DFT results

Q: What does PBEsol ΔSCF on r2SCAN+rVV10 geometries give for a surface Hf atom (bonded to 6 O; 0.9 Å below the adsorbate-free surface's top heavy atom) beside reacted SiMe3Cl (split into C3H9Si (on O) and Cl (on Hf)) on clean m-HfO<sub>2</sub>(001) (areal coverage of 0.95 per square nanometer) (remark: its lab check passed, but had no case like this; the surface is metastable, as it has a lower form; its calibration, in a metal, may not carry over; other products may be lower; less sure for a transition metal in a compound)?
A: The BE(Hf 4f7/2) relative to E<sub>vac</sub> of the surface prior to adsorption (single-line experimental calibration) is 21.77 eV.